Simulation summary

Within r2SCAN, a vacancy of Ga in InGaZnO4 (P2/m) (Ga and Zn ordered in rows, charge -3) is found to have a Bader charge of O (mean over 2 atoms 2.1 Å from the defect's centre) of -1.25 e, a Bader charge of O (mean over 2 atoms 2.2 Å from the defect's centre) of -1.27 e, a Bader charge of O (one atom 2.7 Å from the defect's centre) of -1.29 e, a Bader charge of Zn (mean over 2 atoms 3.0 Å from the defect's centre) of 1.34 e, a Bader charge of Ga (one atom 3.0 Å from the defect's centre) of 1.93 e and a Bader charge of Zn (mean over 4 atoms 3.3 Å from the defect's centre) of 1.31 e.